Relaxed structures from a DFT study of PH3 adsorbed on α-cristobalite SiO2(101) with 4.9 Cl per nm²

They can include metastable forms and reference structures, such as a clean host or a free molecule. Learned potentials proposed many of the starting structures, and made any amorphous part.

A slab (Cl8H11O56PSi32), relaxed in r2SCAN+rVV10 with the first 40 atoms held:
108
Lattice="12.8567 0 0 -2.0524 12.6918 0 0 0 26" pbc="T T F"
H 7.08 2.814 5
H 3.353 5.987 5
H -0.375 9.16 5
H 8.755 12.333 5
H 1.73 0.184 5.474
H 10.859 3.357 5.474
H 7.132 6.53 5.474
H 3.405 9.703 5.474
O 5.86 1.102 6.332
O 2.133 4.275 6.332
O 11.262 7.448 6.332
O 7.535 10.621 6.332
Si 6.589 2.542 6.355
Si 2.862 5.715 6.355
Si -0.866 8.888 6.355
Si 8.264 12.061 6.355
Si 2.254 0.294 6.843
O 9.267 0.518 6.773
Si 11.383 3.467 6.843
O 5.539 3.691 6.773
Si 7.656 6.64 6.843
O 1.812 6.864 6.773
Si 3.929 9.813 6.843
O 10.941 10.037 6.773
O 0 2.816 6.898
O 9.129 5.989 6.898
O 5.402 9.162 6.898
O 1.675 12.335 6.898
Si 5.232 0.017 7.345
O 2.383 1.84 7.29
Si 1.505 3.19 7.345
O 11.512 5.013 7.29
Si 10.634 6.363 7.345
O 7.785 8.186 7.29
Si 6.907 9.536 7.345
O 4.058 11.358 7.29
O 7.806 2.577 7.414
O 4.078 5.75 7.414
O 0.351 8.923 7.414
O 9.48 12.096 7.414
Si 9.103 1.718 7.842
Si 5.376 4.892 7.844
Si 1.649 8.064 7.843
Si 10.778 11.238 7.841
O 10.407 2.674 7.866
O 6.68 5.846 7.865
O 2.952 9.02 7.865
O -0.775 12.193 7.865
O 5.269 0.642 8.834
O 1.537 3.817 8.837
O 10.663 6.992 8.834
O 6.941 10.172 8.833
O 8.905 1.111 9.322
O 5.174 4.295 9.327
O 1.458 7.455 9.324
O 10.578 10.632 9.321
Si 4.769 0.389 10.346
Si 10.17 6.732 10.347
Si 6.442 9.899 10.343
O 0.303 2.126 10.389
Si 1.045 3.559 10.352
O 9.447 5.291 10.392
O 5.72 8.454 10.353
O 1.98 11.646 10.395
O 11.044 0.61 10.795
Si 9.569 1.267 10.787
O 3.729 1.547 10.763
O 7.318 3.791 10.786
Si 5.841 4.445 10.793
O 0.009 4.718 10.787
O 3.591 6.965 10.815
Si 2.117 7.622 10.791
O 9.126 7.883 10.781
O -0.14 10.131 10.792
Si -1.613 10.792 10.785
O 5.395 11.042 10.791
O 9.714 2.823 11.195
O 5.986 5.998 11.212
O 2.268 9.181 11.184
O -1.462 12.348 11.189
Si 12.528 0.973 11.317
Si 8.8 4.143 11.317
Si 5.083 7.326 11.312
Si 1.344 10.491 11.318
O 6.021 0.45 11.363
O 2.292 3.612 11.374
O 11.422 6.804 11.362
O 7.688 9.961 11.368
O 8.621 0.499 11.836
Si 3.577 2.754 11.832
O 4.903 3.666 11.842
Si -0.154 5.942 11.83
O 1.155 6.876 11.844
Si 8.974 9.104 11.831
O 10.291 10.032 11.836
Si 5.245 12.273 11.832
Cl 12.462 1.578 13.246
Cl 8.723 4.747 13.246
Cl 5.068 8.017 13.215
Cl 1.27 11.075 13.252
Cl 3.322 2.001 13.687
Cl -0.454 5.266 13.708
Cl 8.716 8.422 13.71
Cl 4.965 11.613 13.716
P 3.069 5.479 14.572
H 2.581 6.718 15.059
H 4.223 5.507 15.397
H 2.316 4.711 15.496

A slab (Cl8H11O56PSi32), relaxed in r2SCAN+rVV10 with the first 40 atoms held:
108
Lattice="12.8567 0 0 -2.0524 12.6918 0 0 0 26" pbc="T T F"
H 7.08 2.814 5
H 3.353 5.987 5
H -0.375 9.16 5
H 8.755 12.333 5
H 1.73 0.184 5.474
H 10.859 3.357 5.474
H 7.132 6.53 5.474
H 3.405 9.703 5.474
O 5.86 1.102 6.332
O 2.133 4.275 6.332
O 11.262 7.448 6.332
O 7.535 10.621 6.332
Si 6.589 2.542 6.355
Si 2.862 5.715 6.355
Si -0.866 8.888 6.355
Si 8.264 12.061 6.355
Si 2.254 0.294 6.843
O 9.267 0.518 6.773
Si 11.383 3.467 6.843
O 5.539 3.691 6.773
Si 7.656 6.64 6.843
O 1.812 6.864 6.773
Si 3.929 9.813 6.843
O 10.941 10.037 6.773
O 0 2.816 6.898
O 9.129 5.989 6.898
O 5.402 9.162 6.898
O 1.675 12.335 6.898
Si 5.232 0.017 7.345
O 2.383 1.84 7.29
Si 1.505 3.19 7.345
O 11.512 5.013 7.29
Si 10.634 6.363 7.345
O 7.785 8.186 7.29
Si 6.907 9.536 7.345
O 4.058 11.358 7.29
O 7.806 2.577 7.414
O 4.078 5.75 7.414
O 0.351 8.923 7.414
O 9.48 12.096 7.414
Si 9.103 1.718 7.841
Si 5.376 4.891 7.842
Si 1.649 8.065 7.843
Si 10.779 11.237 7.843
O 10.407 2.674 7.866
O 6.679 5.847 7.865
O 2.953 9.019 7.865
O -0.775 12.194 7.865
O 5.266 0.653 8.833
O 1.541 3.815 8.834
O 10.666 6.99 8.837
O 6.937 10.165 8.834
O 8.903 1.113 9.321
O 5.177 4.285 9.322
O 1.447 7.468 9.327
O 10.587 10.629 9.324
Si 4.766 0.38 10.342
Si 1.041 3.562 10.346
Si 6.442 9.905 10.347
O 0.303 2.128 10.394
O 9.432 5.299 10.387
Si 10.174 6.732 10.351
O 5.718 8.464 10.391
O 1.991 11.628 10.352
O 11.041 0.612 10.792
Si 9.568 1.273 10.785
O 3.72 1.524 10.79
O 7.316 3.783 10.795
Si 5.841 4.441 10.786
O 0.001 4.72 10.763
O 3.589 6.963 10.787
Si 2.113 7.618 10.793
O 9.138 7.891 10.786
O -0.137 10.138 10.815
Si -1.611 10.796 10.791
O 5.398 11.056 10.78
O 9.719 2.83 11.188
O 5.987 5.997 11.194
O 2.258 9.172 11.211
O -1.46 12.354 11.184
Si 12.525 0.973 11.317
Si 8.8 4.146 11.316
Si 5.073 7.316 11.317
Si 1.355 10.5 11.311
O 6.012 0.442 11.368
O 2.293 3.622 11.363
O 11.42 6.786 11.373
O 7.693 9.976 11.363
O 8.614 0.514 11.836
Si 3.57 2.754 11.832
O 4.893 3.673 11.835
Si -0.151 5.927 11.832
O 1.175 6.84 11.842
Si 8.974 9.114 11.83
O 10.284 10.049 11.843
Si 5.246 12.277 11.831
Cl 8.734 4.752 13.245
Cl 4.996 7.921 13.245
Cl 1.341 11.191 13.214
Cl 12.451 1.557 13.252
Cl 3.29 2.094 13.715
Cl -0.406 5.175 13.687
Cl 8.677 8.437 13.708
Cl 4.989 11.594 13.71
P -0.655 8.65 14.573
H -1.13 9.892 15.066
H 0.506 8.669 15.389
H 11.451 7.886 15.503

A slab (Cl8H11O56PSi32), relaxed in r2SCAN+rVV10 with the first 40 atoms held:
108
Lattice="12.8567 0 0 -2.0524 12.6918 0 0 0 26" pbc="T T F"
H 7.08 2.814 5
H 3.353 5.987 5
H -0.375 9.16 5
H 8.755 12.333 5
H 1.73 0.184 5.474
H 10.859 3.357 5.474
H 7.132 6.53 5.474
H 3.405 9.703 5.474
O 5.86 1.102 6.332
O 2.133 4.275 6.332
O 11.262 7.448 6.332
O 7.535 10.621 6.332
Si 6.589 2.542 6.355
Si 2.862 5.715 6.355
Si -0.866 8.888 6.355
Si 8.264 12.061 6.355
Si 2.254 0.294 6.843
O 9.267 0.518 6.773
Si 11.383 3.467 6.843
O 5.539 3.691 6.773
Si 7.656 6.64 6.843
O 1.812 6.864 6.773
Si 3.929 9.813 6.843
O 10.941 10.037 6.773
O 0 2.816 6.898
O 9.129 5.989 6.898
O 5.402 9.162 6.898
O 1.675 12.335 6.898
Si 5.232 0.017 7.345
O 2.383 1.84 7.29
Si 1.505 3.19 7.345
O 11.512 5.013 7.29
Si 10.634 6.363 7.345
O 7.785 8.186 7.29
Si 6.907 9.536 7.345
O 4.058 11.358 7.29
O 7.806 2.577 7.414
O 4.078 5.75 7.414
O 0.351 8.923 7.414
O 9.48 12.096 7.414
Si 9.104 1.718 7.844
Si 5.376 4.891 7.842
Si 1.649 8.064 7.842
Si 10.778 11.237 7.842
O 10.408 2.674 7.865
O 6.679 5.847 7.865
O 2.953 9.02 7.865
O -0.775 12.193 7.865
O 5.265 0.643 8.836
O 1.539 3.816 8.836
O 10.667 7 8.832
O 6.942 10.162 8.835
O 8.908 1.121 9.328
O 5.177 4.283 9.322
O 1.449 7.458 9.322
O 10.578 10.63 9.321
Si 4.77 0.385 10.35
Si 10.173 6.728 10.343
Si 6.445 9.901 10.346
O 0.321 2.117 10.395
Si 1.048 3.556 10.351
O 9.451 5.283 10.359
O 5.713 8.463 10.387
O 1.986 11.639 10.391
O 11.048 0.619 10.796
Si 9.572 1.273 10.796
O 3.73 1.539 10.783
O 7.321 3.786 10.791
Si 5.845 4.443 10.785
O 0.004 4.708 10.783
O 3.589 6.955 10.792
Si 2.115 7.616 10.787
O 9.125 7.871 10.791
O -0.137 10.128 10.788
Si -1.612 10.787 10.785
O 5.398 11.052 10.771
O 9.713 2.827 11.214
O 5.992 5.999 11.187
O 2.265 9.172 11.19
O -1.465 12.341 11.193
Si 12.533 0.971 11.325
Si 8.806 4.152 11.307
Si 5.073 7.314 11.315
Si 1.346 10.488 11.317
O 6.021 0.449 11.369
O 2.3 3.627 11.368
O 11.422 6.79 11.364
O 7.695 9.966 11.364
O 8.621 0.496 11.836
Si 3.578 2.759 11.834
O 4.901 3.68 11.841
Si -0.153 5.929 11.832
O 1.164 6.856 11.84
Si 8.974 9.1 11.833
O 10.297 10.019 11.835
Si 5.248 12.269 11.825
Cl 8.738 4.828 13.213
Cl 5.004 7.915 13.245
Cl 1.271 11.091 13.245
Cl 12.465 1.573 13.251
Cl 3.309 2.076 13.711
Cl -0.429 5.246 13.708
Cl 8.698 8.437 13.716
Cl 4.969 11.565 13.695
H 7.252 2.131 14.512
P 8.459 1.88 15.216
H 8.323 3.047 16.013
H 7.814 1.055 16.174
